Computed values

ZrTiO4 in Pmma, -1.5% biaxial strain in the (001) plane by rigid-ion Morse (force field) => average volume per atom 13 Å3/atom
AgInSn in Amm2 by DFT-PBEsol => average volume per atom 22 Å3/atom
Hf₂Ta₂NbC₅ in R-3m, rhombohedral, +2% biaxial strain in the (0001) plane by SevenNet-l3i5 (machine-learned potential) => average volume per atom 12 Å3/atom
Mg2SiGeO6 in R3 by DFT-PBE => average volume per atom 9 Å3/atom